DFT results

HSE gives In on Hf's site next to Si on Hf's site in monoclinic HfO2 [P21/c] (in its lowest form at each charge) (remark: not checked against measurements) a lowest principal value of the defect elastic dipole, q = -1, Fermi energy at the valence-band maximum (expansion positive) of -13.8 eV, an intermediate principal value of the force dipole tensor (elastic dipole, positive for dilation of the crystal) in the -1 charge state, EF at the valence band top of 5.9 eV and a highest elastic dipole principal value for the defect with charge -1, Fermi level at the top of the valence band (expansion positive) of 12.2 eV.

HSE gives Si on Hf's site next to a vacancy of Hf in HfSiO4 [I41/amd] (in its lowest form at each charge) (remark: not checked against measurements) a lowest principal value of the defect elastic dipole, q = -2, Fermi energy at the valence-band maximum (expansion positive) of 4.6 eV, an intermediate principal value of the force dipole tensor (elastic dipole, positive for dilation of the crystal) in the -2 charge state, EF at the valence band top of 14.1 eV and a highest elastic dipole principal value for the defect with charge -2, Fermi level at the top of the valence band (expansion positive) of 27.5 eV.

HSEsol gives Al on Ge's site next to Y on Ge's site in alpha-quartz GeO2 [P3121] (in its lowest form at each charge) (remark: not checked against measurements) a minimum principal component of the elastic dipole tensor for q = 0 (positive = expansive) of -11.6 eV, a P2 (q = 0), elastic dipole tensor eigenvalue with P1 ≤ P2 ≤ P3 (positive for expansion) of 7.0 eV and a largest principal value of the elastic dipole tensor in charge state 0 (positive for lattice expansion) of 11.3 eV.

r²SCAN gives Al-site Mg complexed with Al-site Si in α-Al2O3 [No. 167] (minimum-energy configuration at every charge state) (remark: the pair may not be bound; not checked against measurements) a lowest principal value of the defect elastic dipole, q = -2, Fermi energy at the valence-band maximum (expansion positive) of 7.0 eV, an intermediate principal value of the force dipole tensor (elastic dipole, positive for dilation of the crystal) in the -2 charge state, EF at the valence band top of 29.2 eV and a highest elastic dipole principal value for the defect with charge -2, Fermi level at the top of the valence band (expansion positive) of 31.6 eV.

DD-r²SCAN predicts that C-site O complexed with Si-site Ti in 4H-SiC [No. 186] (minimum-energy configuration at every charge state) (remark: not checked against measurements) has a lowest principal value of the defect elastic dipole, q = +2, Fermi energy at the valence-band maximum (expansion positive) of -7.2 eV, an intermediate principal value of the force dipole tensor (elastic dipole, positive for dilation of the crystal) in the +2 charge state, EF at the valence band top of 5.5 eV and a highest elastic dipole principal value for the defect with charge +2, Fermi level at the top of the valence band (expansion positive) of 13.1 eV.

r²SCAN gives Ga-site Sc complexed with a missing Ga atom in GaN (minimum-energy configuration at every charge state) (remark: not checked against measurements) a lowest principal value of the defect elastic dipole, q = -1, Fermi energy at the valence-band maximum (expansion positive) of 5.9 eV, an intermediate principal value of the force dipole tensor (elastic dipole, positive for dilation of the crystal) in the -1 charge state, EF at the valence band top of 9.7 eV and a highest elastic dipole principal value for the defect with charge -1, Fermi level at the top of the valence band (expansion positive) of 11.2 eV.

DD-r²SCAN gives Zr-site Nb complexed with Zr-site Si in monoclinic ZrO2 [No. 14] (minimum-energy configuration at every charge state) (remark: the supercell may bias an open shell's anisotropy; not checked against measurements) a lowest principal value of the defect elastic dipole, q = -1, Fermi energy at the valence-band maximum (expansion positive) of -16.1 eV, an intermediate principal value of the force dipole tensor (elastic dipole, positive for dilation of the crystal) in the -1 charge state, EF at the valence band top of 5.3 eV and a highest elastic dipole principal value for the defect with charge -1, Fermi level at the top of the valence band (expansion positive) of 9.9 eV.

HSE gives Ga on Hf's site next to interstitial H in HfZrO4 [Pc] (an ordered alloy, in its lowest form at each charge) (remark: not checked against measurements) a lowest principal value of the defect elastic dipole, q = -2, Fermi energy at the valence-band maximum (expansion positive) of 0.3 eV, an intermediate principal value of the force dipole tensor (elastic dipole, positive for dilation of the crystal) in the -2 charge state, EF at the valence band top of 4.9 eV and a highest elastic dipole principal value for the defect with charge -2, Fermi level at the top of the valence band (expansion positive) of 8.7 eV.

r²SCAN gives Ga-site Li complexed with Ga-site Zn in β-Ga2O3 [No. 12] (minimum-energy configuration at every charge state) (remark: the supercell may bias an open shell's anisotropy; not checked against measurements) a minimum principal component of the elastic dipole tensor for q = 0 (positive = expansive) of -1.1 eV, a P2 (q = 0), elastic dipole tensor eigenvalue with P1 ≤ P2 ≤ P3 (positive for expansion) of 6.1 eV and a largest principal value of the elastic dipole tensor in charge state 0 (positive for lattice expansion) of 16.1 eV.

r²SCAN predicts that Si-site B complexed with Si-site Zr in α-quartz SiO2 (minimum-energy configuration at every charge state) (remark: not checked against measurements) has a lowest principal value of the defect elastic dipole, q = -1, Fermi energy at the valence-band maximum (expansion positive) of -2.8 eV, an intermediate principal value of the force dipole tensor (elastic dipole, positive for dilation of the crystal) in the -1 charge state, EF at the valence band top of 1.0 eV and a highest elastic dipole principal value for the defect with charge -1, Fermi level at the top of the valence band (expansion positive) of 8.3 eV.

r²SCAN predicts that Si-site C complexed with Si-site Hf in β-Si3N4 (minimum-energy configuration at every charge state) (remark: not checked against measurements) has a minimum principal component of the elastic dipole tensor for q = 0 (positive = expansive) of -1.8 eV, a P2 (q = 0), elastic dipole tensor eigenvalue with P1 ≤ P2 ≤ P3 (positive for expansion) of 0.4 eV and a largest principal value of the elastic dipole tensor in charge state 0 (positive for lattice expansion) of 24.3 eV.